First-principles data

Calculations on C on O's site in alpha-Al2O3 (space group R-3c) (neutral, 2 unpaired electrons) with HSE yield a distance from C to Al (the 2 nearest Al) of 1.93 Å, a stretching force constant between C and Al (the 2 nearest Al) of 11.5 eV/Å², a distance from C to Al (the 3rd to 4th nearest Al) of 2.09 Å and a stretching force constant between C and Al (the 3rd to 4th nearest Al) of 3.9 eV/Å².